[r²SCAN+rVV10] Lu2HgS4 (Pnma, No. 62): volume = 23.5 Å^3/atom
[HSE06+D3] ThZnAsN (R-3m, No. 166): volume = 18.4 Å^3/atom